First-principles data

DFT (PBE) gives WMoO6 (Fm-3m) (+1% uniaxial strain along [111]) a strain-induced change in total energy of 0.789 meV atom⁻¹ and a uniaxial tensile stress (negative in compression) of 1.836 GPa.
GFN1-xTB (tight binding) predicts that rhombohedral ordered Ga1.5Al0.5O3 (R3) (uniaxial strain ∥ [0001]: +1.5%, transverse dimensions constant) has a strain-induced change in total energy of 1.535 meV atom⁻¹ and a uniaxial tensile stress (negative in compression) of 3.115 GPa.
DFT-LDA gives alpha-quartz SiO2 (P3221) (-1.6% biaxial strain in the (0001) plane) a strain-induced change in total energy of 2.029 meV atom⁻¹ and a ⟨σ∥⟩ (tension positive) of -1.479 GPa.
PET-OMat-S (machine-learned potential) predicts that tetragonal Cu3Te2 (copper telluride) (P4mm) ((001) plane strained biaxially by +1.5%) has a strain-induced change in total energy of 2.327 meV atom⁻¹ and a ⟨σ∥⟩ (tension positive) of 1.212 GPa.
rigid-ion Morse (force field) gives tetragonal Ba3TiO5 (barium titanium oxide) (I4/mcm) ((110) plane strained biaxially by +1%) a strain-induced change in total energy of 1.239 meV atom⁻¹ and a ⟨σ∥⟩ (tension positive) of 1.077 GPa.
DFT (PBEsol) predicts that a 2D sheet of MoS3 (molybdenum sulfide) (isotropic in-plane strain of +0.5%) has a strain-induced change in total energy of 0.085 meV atom⁻¹ and an average in-plane stress (tensile positive) of 0.159 N/m.
CHGNet 0.3.0 (machine-learned potential) gives orthorhombic NbMoGe2Si2 (F222) (-0.75% axial strain in the [100] direction) a strain-induced change in total energy of 0.243 meV atom⁻¹ and a uniaxial tensile stress (negative in compression) of -0.577 GPa.
SevenNet-0 (machine-learned potential) gives SiGe (Cm) (-0.8% uniaxial strain along [010]) a strain-induced change in total energy of 0.389 meV atom⁻¹ and a uniaxial tensile stress (negative in compression) of -0.703 GPa.
GFN1-xTB (tight binding) predicts that hexagonal AlB5N6 (P-62m) (-1.5% axial strain in the [1-100] direction) has a strain-induced change in total energy of 4.004 meV atom⁻¹ and a uniaxial tensile stress (negative in compression) of -8.395 GPa.
PET-OMAD-S (machine-learned potential) gives hexagonal Hf7V intermetallic (P-6m2) ((0001) plane strained biaxially by +1%) a strain-induced change in total energy of 1.939 meV atom⁻¹ and a ⟨σ∥⟩ (tension positive) of 1.515 GPa.
DFT-LDA gives Sn4S5Se3 (R3m) (+1.6% biaxial strain in the (0001) plane, other dimensions held) a strain-induced change in total energy of 3.822 meV atom⁻¹ and a ⟨σ∥⟩ (tension positive) of 1.632 GPa.
WC gives rhombohedral GeSb2Te4 (R-3m) ((0001) plane strained biaxially by +1%) a strain-induced change in total energy of 1.147 meV atom⁻¹ and a ⟨σ∥⟩ (tension positive) of 0.552 GPa.
DFT (PBE) gives Pb2HfTiO6 (I4/m) (+3% uniaxial strain along [100]) a strain-induced change in total energy of 6.750 meV atom⁻¹ and a uniaxial tensile stress (negative in compression) of 5.587 GPa.
MACE-MPA-0+D3(BJ) (machine-learned potential) gives tetragonal LiBGeO4 (I-4) ([110]–[001] shear strain: +1.5%) a strain-induced change in total energy of 0.512 meV atom⁻¹ and a shear stress σs of 1.078 GPa.
Buckingham (force field) gives trigonal TiO2 (titanium oxide) (P3221) (biaxially strained by +1.6% in the (0001) plane, cell otherwise fixed) a strain-induced change in total energy of 5.150 meV atom⁻¹ and a ⟨σ∥⟩ (tension positive) of 2.343 GPa.
DFT (PBE) predicts that orthorhombic ZrGe3O8 (C222) (biaxially strained by +1% in the (001) plane, cell otherwise fixed) has a strain-induced change in total energy of 2.180 meV atom⁻¹ and a ⟨σ∥⟩ (tension positive) of 3.379 GPa.
CHGNet 0.3.0 (machine-learned potential) predicts that a 2D sheet of BiInSe3 (bismuth indium selenide) (isotropic in-plane strain of -0.8%) has a strain-induced change in total energy of 0.270 meV atom⁻¹ and an average in-plane stress (tensile positive) of -0.208 N/m.
PET-OMAD-S (machine-learned potential) predicts that LiNbO3-type ZnTiO3 (+0.5% axial strain in the [1-100] direction) has a strain-induced change in total energy of 0.156 meV atom⁻¹ and a uniaxial tensile stress (negative in compression) of 1.020 GPa.
MACE-MPA-0 (machine-learned potential) gives tetragonal MoRe2O9 (molybdenum rhenium oxide) (P4/mmm) (biaxially strained by +2% in the (100) plane, cell otherwise fixed) a strain-induced change in total energy of 18.24 meV atom⁻¹ and a ⟨σ∥⟩ (tension positive) of 9.803 GPa.
DFT (PBE) predicts that trigonal ordered W0.5Mo0.5N (P-3m1) ((0001) plane strained biaxially by -2%) (remark: doubtful) has a strain-induced change in total energy of 18.29 meV atom⁻¹.
PBE+D3(BJ) predicts that monoclinic As2Se3 (C2/m) (uniaxial strain ∥ [001]: +2%, transverse dimensions constant) has a strain-induced change in total energy of 1.529 meV atom⁻¹ and a uniaxial tensile stress (negative in compression) of 1.108 GPa.
MACE-MPA-0 (machine-learned potential) gives Ni (biaxially strained by +1.5% in the (111) plane, cell otherwise fixed) a strain-induced change in total energy of 7.547 meV atom⁻¹ and a ⟨σ∥⟩ (tension positive) of 7.065 GPa.
DFT (PBEsol) predicts that beta-PbO2 (-3% axial strain in the [001] direction) has a strain-induced change in total energy of 7.215 meV atom⁻¹ and a uniaxial tensile stress (negative in compression) of -5.616 GPa.
DFT (PBE) gives Zn2SeTe (P3m1) (+1.5% biaxial strain in the (11-20) plane, other dimensions held) a strain-induced change in total energy of 3.751 meV atom⁻¹ and a ⟨σ∥⟩ (tension positive) of 1.611 GPa.
PET-OMat-S (machine-learned potential) gives tetragonal FePdNi6 intermetallic (P4/mmm) ((001) plane strained biaxially by +3%) a strain-induced change in total energy of 13.17 meV atom⁻¹ and a ⟨σ∥⟩ (tension positive) of 5.617 GPa.
PET-OMat-S (machine-learned potential) gives rutile SnO2 (uniaxial strain ∥ [001]: -3%, transverse dimensions constant) a strain-induced change in total energy of 14.05 meV atom⁻¹ and a uniaxial tensile stress (negative in compression) of -12.18 GPa.
PBE+D3 predicts that a 2D sheet of Sb2Te3 (isotropic in-plane strain of +6%) has a strain-induced change in total energy of 51.72 meV atom⁻¹ and an average in-plane stress (tensile positive) of 3.866 N/m.
MEAM (force field) predicts that rhombohedral Fe5Ni intermetallic (R-3m) (biaxially strained by +1.6% in the (11-20) plane, cell otherwise fixed) has a strain-induced change in total energy of 6.133 meV atom⁻¹ and a ⟨σ∥⟩ (tension positive) of 4.350 GPa.
PET-OMat-S (machine-learned potential) gives a 2D sheet of TiSnSe4 (titanium tin selenide) (isotropic in-plane strain of +1.2%) a strain-induced change in total energy of 2.404 meV atom⁻¹ and an average in-plane stress (tensile positive) of 0.769 N/m.
SevenNet-0 (machine-learned potential) predicts that MnTe (Fm-3m) (+1.5% biaxial strain in the (111) plane) (remark: not the ground state) has a strain-induced change in total energy of 2.153 meV atom⁻¹ and a ⟨σ∥⟩ (tension positive) of 0.977 GPa.
PET-OMAD-S (machine-learned potential) predicts that tetragonal IrCo2Cu2Al10 intermetallic (P4mm) (biaxially strained by +3% in the (001) plane, cell otherwise fixed) has a strain-induced change in total energy of 20.14 meV atom⁻¹ and a ⟨σ∥⟩ (tension positive) of 6.511 GPa.
PET-OMat-S (machine-learned potential) predicts that rhombohedral MnSe (manganese selenide) (R-3m) (biaxially strained by +1.5% in the (0001) plane, cell otherwise fixed) has a strain-induced change in total energy of 3.050 meV atom⁻¹ and a ⟨σ∥⟩ (tension positive) of 1.655 GPa.